Computed values

TiAl3 [I4/mmm], substitutional Zr impurity at the Al site, most stable of the symmetry-inequivalent sites / PBEsol on r2SCAN geometries (remark: not checked against measurements) / solution energy (against bulk Zr and bulk Al) 0.47 eV
B2 NiAl [Pm-3m], substitutional Li impurity at the Al site / DFT (PBEsol) (remark: not checked against measurements) / change in formation energy at a hydrostatic volume change of -1.5% -30 meV / change in formation energy at a hydrostatic volume change of +1.5% 24 meV / change in formation energy at -2% biaxial strain in the (001) plane -46 meV / change in formation energy at +2% biaxial strain in the (001) plane 8 meV / change in formation energy at -1% strain under uniaxial stress along [100] -5 meV / change in formation energy at +1% strain under uniaxial stress along [100] 3 meV
bare (0001) face of ruthenium, reaction HfCp2Cl2 → C10H9Cl2Hf* + H* (by C-H scission; HfCp2Cl2 = dichlorobis(cyclopentadienyl)hafnium) at a full inhibitor layer of bis(dimethylamino)dimethylsilane (bound by SiMe2(NMe2)2 → SiC6H17N2* + ½ H2; 1.9 per nm²), 1.57 nm² periodic slab, gas held at 10 Pa / transition-state theory on r2SCAN+rVV10 (remark: not checked against measurements; an unconfirmed saddle; assumes that the H is carried off; the inhibitors move aside, over an unknown barrier; with estimated vibrations) / log10 of the net rate per site in s⁻¹, ignoring competing reactions (150 °C) -9.1 / log10 of the net rate per site in s⁻¹, ignoring competing reactions (250 °C) -7.7 / log10 of the net rate per site in s⁻¹, ignoring competing reactions (350 °C) -6.7
H_i defect in amorphous In-Ga-Zn oxide, cation ratio In:Ga:Zn = 1:2:1, model 8 (171 atoms/cell), Fermi level at EC, reservoir ½H2 / HISS (remark: a learned potential made the glass; not checked against measurements; includes a lasting rearrangement of the glass) / formation energy at the most stable site (charge -1, as a hydroxyl beside two trapped electrons) -1.09 eV